Computed values

- cleavage of the MoO–NH2 bond in gas-phase MoO(NH2): CCSD(T)//ωB97X-D3(BJ) (remark: not checked against measurements; some of this molecule's thresholds have a large triples correction) bond dissociation energy at 0 K 4.05 eV
- H atom loss from gaseous BH2(NCO) to form BH(NCO): CCSD(T)//ωB97X-D3(BJ) (remark: not checked against measurements) bond dissociation energy at 0 K 4.37 eV
- H atom loss from gaseous CHFI to form CFI: ωB97M-V//ωB97X-D3(BJ) (remark: not checked against measurements) bond dissociation energy at 0 K 3.33 eV
- the gas-phase dissociation RhF(CO)2 → Rh(CO)2 + F: ωB97M-V//ωB97X-D3(BJ) (remark: not checked against measurements) bond dissociation energy at 0 K 4.39 eV